cubic Rb2SiF6 (Fm-3m), -0.5% uniaxial strain along [001] by DFT-PBE (remark: doubtful) -> hole mass (harmonic mean over directions) 8.117 m_e
AlGa2N3 (Cc), uniaxially strained by -0.5% along [100] by TASK -> hole mass (harmonic mean over directions) 0.517 m_e
As2Ga3P (Imm2) by DFT (LDA) -> hole mass (harmonic mean over directions) 0.114 m_e, shear modulus (Hill average) 49.31 GPa, Young's modulus (Hill average) 122.4 GPa, Poisson's ratio (Hill average) 0.241, Vickers hardness (empirical estimate) 7.447 GPa
Al4AsSb3 (P-43m) by DFT-PBEsol -> hole mass (harmonic mean over directions) 0.160 m_e
ScLuAl2O6 (I-42m) by DFT-r2SCAN -> hole mass (harmonic mean over directions) 1.189 m_e
SrMg2As2 (P-3m1) by SCAN -> hole mass (harmonic mean over directions) 0.296 m_e
Ge2MgO6Zn (R3), uniaxially strained by +2.4% along [11-20] by DFT-PBEsol (remark: doubtful) -> hole mass (harmonic mean over directions) 2.162 m_e
Al4AsP2Sb (Cm) by DFT-PBE -> hole mass (harmonic mean over directions) 0.254 m_e
O6Pb2SnTi (Pmm2), biaxially strained by -1.5% in the (001) plane by DFT-PBEsol -> hole mass (harmonic mean over directions) 0.531 m_e, energy relative to the unstrained cell 4.112 meV/atom, mean in-plane stress, positive in tension -3.045 GPa
Tl2LiInCl6 (P4/mmm) by DFT-r2SCAN -> hole mass (harmonic mean over directions) 1.173 m_e
Ba2NbO6Sc (Pmm2) by rSCAN (remark: doubtful) -> hole mass (harmonic mean over directions) 1.689 m_e
Se4SnZr (I-4), biaxially strained by +3% in the (001) plane by DFT-PBE -> hole mass (harmonic mean over directions) 1.035 m_e, energy relative to the unstrained cell 0.876 meV/atom, mean in-plane stress, positive in tension 0.207 GPa
Se7TeW4 (Cm), biaxially strained by +2.4% in the (100) plane by PBE+D3(BJ) -> hole mass (harmonic mean over directions) 0.772 m_e, energy relative to the unstrained cell 15.22 meV/atom, mean in-plane stress, positive in tension 4.845 GPa
WMoO6 (P21/m) by optB88-vdW -> hole mass (harmonic mean over directions) 1.768 m_e
O4SiSn (C2) by optB88-vdW (remark: doubtful) -> hole mass (harmonic mean over directions) 7.090 m_e
Cl7Tl4 (R-3m), under 4 GPa by TPSS -> hole mass (harmonic mean over directions) 1.540 m_e